Simulation summary

When a zinc interstitial defect (Zn_i) in germanium (Ge) (at the measured lattice, charge +1, spin 1/2, about Td symmetry, nucleus: Ge with 4 Ge at 2.44 to 2.45 Å, 5.02 Å from the atom with the most spin, mean of 4 alike) is calculated with HSE06 hybrid DFT (remark: probably depends on the cell's size; the isotropic part lacks core polarization), the principal HFCC A(⁷³Ge), smallest in magnitude is -31.3 MHz, the ⁷³Ge hyperfine principal value A_2 (ordered by magnitude) is -31.3 MHz and the principal component of A(⁷³Ge) with the largest absolute value is -39.8 MHz.